## amorphous InGaZnO4, O atom (bonded to 2 In and 1 Ga; 2.96 Å from the defect) at an O vacancy holding one H (charge -1; as H on metal; the missing O was bonded to 2 In, 1 Ga and 1 Zn; nearest metals In at 1.6 Å, In at 2.0 Å, Zn at 2.2 Å, Ga at 3.3 Å and Ga at 3.4 Å)
r2SCAN results
remark: not checked against measurements; a learned potential made the glass; metals trap two of the electrons, and in HSE06 such forms are almost never as stable as charge +1; without the cell's charged background, about 0.2 eV higher per unit of positive charge; with the core hole its sign may differ
initial-state O 1s core-level shift (CLS) from the mean O binding energy in the defect-free film: -0.05 eV
O 1s binding energy shift in the initial-state approximation, relative to the same atom without the defect: 0.05 eV

## H–Si(100)(2×1) with one Si–H bond per dimer atom, Ga atom (in Cl3Ga; bonded to 3 Cl, and to Si of the surface) of reacted GaCl3 (inserted into a surface Si-Si bond), coverage 0.85 per nm²
HSE06 ΔSCF on r2SCAN+rVV10 geometries results
remark: its lab check passed, but had no case like this; its calibration, in a metal, may not carry over; other products may be lower
gallium 2p3/2 ionisation energy referred to the adsorbate-free surface's vacuum level after calibration against a single measured line: 1122.52 eV

## reaction 2 Ru(dmbd)(CO)3(g) + 3 SiH3N(CH3)2(g) → Ru2Si3(s) + 3 CH3NCH2(g) + 6 C2H2(g) + 6 CO(g) + 10 H2(g), dmbd: 2,3-dimethylbutadiene
rev-vdW-DF2 results
remark: this method missed its lab check, putting depositions too far uphill
ΔE_rxn (electronic): 21.98 eV
reaction free energy ΔG(T = 200 °C, pi = 1 bar for each gas): 6.42 eV
reaction free energy ΔG(T = 300 °C, pi = 1 bar for each gas): 3.68 eV
reaction free energy ΔG(T = 400 °C, pi = 1 bar for each gas): 0.93 eV

## the reaction CH3CH(CH2)NC(CH3)NC(CH2)CH2* → CH3C(N)NC(CH2)CH2* + CH3CHCH2* on Cu(111)
optB88-vdW//rev-vdW-DF2 results
remark: not checked against measurements
reaction energy for separately adsorbed reactants and products: 0.50 eV

## the gas-phase dissociative electron attachment e⁻ + BH2(OSiMe3) → BH2 + OSiMe3⁻
ωB97M-V//ωB97X-D3(BJ) results
remark: not checked against measurements
0 K thermochemical threshold energy: 3.68 eV

## one palladium atom on free-standing monolayer 1H-MoSe2 with a vacancy of one molybdenum and three of its selenium neighbours (cut from the upper face)
r2SCAN+rVV10 results
remark: not checked against measurements; leaving the opening costs more
energy barrier for penetration through the sheet from above, measured from the landing site: 0.57 eV
permeation barrier through the sheet from the lower side, relative to the adsorption site where the atom lands: 0.02 eV

## bare TiN(100), N atom (bonded to 2 H and N, and to Ti of the surface; one of 2 alike) of intact adsorbed N2H4, coverage 0.86 per nm²
RPBE ΔSCF on r2SCAN+rVV10 geometries results
remark: its lab check passed, but had no case like this
N 1s core-level binding energy (CLBE, Fermi-level reference, aligned to one measured peak): 401.44 eV
N 1s CLS relative to the substrate component: 4.22 eV

## β-Si3N4(0001) (6.0 NH2/nm², 6.0 NH/nm²), N atom (in C6H19HfN4; bonded to H, N and Hf; accepting an H bond from N) of the adsorbed product of the step N-Hf(NEtMe)3* + N2H4 → N-Hf(NEtMe)2(NHNH2)* + HNEtMe (earlier: Hf(NEtMe)4 binds at N-H and loses NEtMe as HNEtMe), coverage 0.67 per nm²
HSE06 ΔSCF on r2SCAN+rVV10 geometries results
remark: its lab check passed, but had no case like this; the product may have lower forms
nitrogen 1s ionisation energy referred to the adsorbate-free surface's vacuum level after calibration against a single measured line: 402.11 eV
N 1s CLS relative to the substrate component: 1.67 eV

## 4H-SiC(0001), with one OH on each top Si atom, recoil ejection of OH from the surface, kick along the outward normal to the group OH as a whole, which has 1 O-Si bond to the surface and whose O lies 0.41 Å below the highest atom, 0.98 nm² cell at 0 K
r2SCAN results
bond length d_O–Si to the substrate before the impulse: 1.66 Å
O-H bond length within the group (before the kick): 0.97 Å
summed Bader atomic charges of the moiety before the momentum kick: -0.80 e
pre-recoil Bader charge QB of the O that receives the kick: -1.47 e

## O + Sb system (two neutral atoms in free space), lowest electronic state found, relative to the separate atoms
scalar-relativistic PBE0 results
remark: not checked against measurements
potential energy of interaction with the atoms 0.5 Å apart: 833.6 eV
potential energy of interaction with the atoms 0.6 Å apart: 468.5 eV
potential energy of interaction with the atoms 0.7 Å apart: 276.4 eV
potential energy of interaction with the atoms 0.8 Å apart: 170.6 eV
potential energy of interaction with the atoms 0.9 Å apart: 108.1 eV
potential energy of interaction with the atoms 1 Å apart: 67.71 eV

## bare (110) face of molybdenum, reaction Ru(tmm)(CO)3 → C7H5O3Ru* + H* (by C-H scission; Ru(tmm)(CO)3 = tricarbonyl(trimethylenemethane)ruthenium) at a full inhibitor layer of (dimethylamino)trimethylsilane (bound by SiMe3(NMe2) → SiC5H14N* + ½ H2; 2.0 per nm²), 1.54 nm² cell
r2SCAN+rVV10 results
Bader charge of the reacting C atom at the transition state: -0.56 e
Bader charge of the reacting H atom at the transition state: -0.16 e

## CHC_ads → CH_ads + C_ads on RhSi(011) (MnP prototype, Si surface termination, Miller indices for b < a < c)
RPBE//rev-vdW-DF2 results
remark: not checked against measurements
reaction energy for separately adsorbed reactants and products: 1.51 eV